{"formula": "clean (10-10) surface of AlN", "case": "Si atom (in Cl3Si; bonded to 3 Cl, and to N of the surface) of reacted SiCl4 (split into Cl3Si (on Al and N) and Cl (on Al)), coverage 1.08 per nm²", "xc": "PBEsol ΔSCF on r2SCAN+rVV10 geometries", "remark": "its lab check passed, but had no case like this; other products may be lower", "core-level Si 2p3/2 binding energy (from the vacuum level of the adsorbate-free surface, calibrated to one measured line) [eV]": 108.09}
{"formula": "bare, unpassivated (001) surface of the C54 polymorph of TiSi2", "case": "surface Si atom (bonded to 2 Si and 4 Ti, and to Si of the adsorbate; 0.1 Å above the adsorbate-free surface's top heavy atom) beside intact adsorbed Si2Cl6, coverage 0.64 per nm²", "xc": "RPBE ΔSCF on r2SCAN+rVV10 geometries", "remark": "its lab check passed, but had no case like this; the thin slab distorts; the surface is metastable, as it has a lower form; partly dissociated, with a bond stretched by over 18%; at best metastable, as a reacted form is lower; a bond of the surface opens", "core-level Si 2p3/2 binding energy (from the Fermi level, calibrated to one measured line) [eV]": 99.51, "core-level Si 2p3/2 binding-energy shift (relative to the substrate's own line) [eV]": 0.43}
{"formula": "bare Si(100), with buckled dimers (p(2×2))", "case": "surface Si atom (bonded to 3 Si, and to Si of the adsorbate; 0.2 Å below the adsorbate-free surface's top heavy atom) beside the adsorbed product of the step SiMe3Cl → SiMe3* + Cl*, coverage 0.85 per nm²", "xc": "r2SCAN ΔSCF on r2SCAN+rVV10 geometries", "remark": "its lab check passed, but had no case like this; the product may have lower forms", "core-level Si 2p3/2 binding energy (from the vacuum level of the adsorbate-free surface, calibrated to one measured line) [eV]": 104.18, "core-level Si 2p3/2 binding-energy shift (relative to the substrate's own line) [eV]": -0.07, "initial-state part of the Si 2p3/2 shift (relative to the substrate's own line) [eV]": -0.16, "final-state (screening) part of the Si 2p3/2 shift (relative to the substrate's own line) [eV]": 0.09}
{"formula": "clean NiSi(010) (Pnma setting, b the shortest axis)", "case": "surface Si atom (bonded to 4 Ni and Si, and to N of the adsorbate; level with the adsorbate-free surface's top heavy atom) beside intact adsorbed HNMe2, coverage 0.89 per nm²", "xc": "r2SCAN ΔSCF on r2SCAN+rVV10 geometries", "remark": "its lab check passed, but had no case like this; the thin slab distorts; the surface is metastable, as it has a lower form", "core-level Si 2p3/2 binding energy (from the Fermi level, calibrated to one measured line) [eV]": 99.81, "core-level Si 2p3/2 binding-energy shift (relative to the substrate's own line) [eV]": 0.25, "initial-state part of the Si 2p3/2 shift (relative to the substrate's own line) [eV]": 0.15, "final-state (screening) part of the Si 2p3/2 shift (relative to the substrate's own line) [eV]": 0.10}